{"formula": "Y3Si2", "sg": "Immm, No. 71", "xc": "DFT (r2SCAN)", "mean imaginary part of the interband dielectric function from 800 to 2500 nm": 26}